First-principles data

Within PBEsol, rhombohedral CsVCl6 [R-3] (remark: doubtful) is found to have a hole conductivity effective mass (directional harmonic mean) of 2.197 m₀.